First-principles data

interstitial H at the coincidence interface of tetragonal MoSi2(110) with Ru(0001), one solute atom per 1.24 nm², matched at 7:19 surface cells, rotated by 4.2°, Ru strained by 1.6% and 1.3%; GGA-PBEsol (remark: not checked against measurements; an idealized interface, with no sites tried inside the Ru); segregation energy at the most stable site, relative to an interstitial site in bulk MoSi2 (negative = favourable) -0.99 eV
interstitial O at the coincidence interface of tetragonal MoSi2(110) with N-terminated TiN(111), most stable interstitial site, 0.71 nm² per solute atom, 4:9 coincidence of surface unit cells, 0.1° in-plane rotation, strain in TiN of 0.9% and 0.6%; r²SCAN (remark: not checked against measurements; an idealized interface, with no sites tried inside the TiN); E_seg relative to a bulk MoSi2 interstitial site (negative = bound) -3.62 eV
interstitial B segregated to the (103)[010] STGB of C11b-structured MoSi2, one segregated atom for every 0.99 nm² of boundary; RPBE (remark: not checked against measurements); segregation energy at the most stable site, relative to an interstitial site in bulk MoSi2 (negative = favourable) -0.96 eV
interstitial boron at the coincidence interface joining the (110) face of tetragonal MoSi2 to the tantalum-terminated (0001) face of TaN in the WC structure, interfacial solute density of one atom per 0.71 nm², 4:9 surface cells in coincidence at 0.1°, TaN side strained by 2.8% and 2.5%; r²SCAN (remark: not checked against measurements; an idealized interface, with no sites tried inside the TaN); segregation energy at the most stable site, relative to an interstitial site in bulk MoSi2 (negative = favourable) -2.21 eV